Simulation summary

crystal; symmetry; theory; bulk modulus [GPa]
CsScHgF6; P312; SevenNet-0 (machine-learned potential); 22
CdGeI4; C2/m; rev-vdW-DF2; 17